compound & space group & system & functional & remark & energy of formation [eV] \\
\hline
La9Co2Sn3 & P-3m1, trigonal & neutral cobalt vacancy (VCo), pure-element reservoirs, 28-atom supercell & r2SCAN+rVV10 & - & 0.11 \\
Rb2PtH4 & P42/mnm, tetragonal & neutral rubidium vacancy (VRb), pure-element reservoirs, 56-atom supercell & MACE-MPA-0 (machine-learned potential) & - & 1.83 \\
Ca2Pt4ZnSn3 & P-4m2, tetragonal & neutral platinum interstitial (Pt_i), pure-element reservoirs, 30-atom supercell & PET-OMat-S (machine-learned potential) & - & 0.62 \\
Rb3TaS2Se2 & Fmm2, orthorhombic & neutral rubidium vacancy (VRb) (next to 4 S and 2 Se), pure-element reservoirs, 32-atom supercell & HSE06 & doubtful: it includes the strain energy of another functional's geometry & 3.91 \\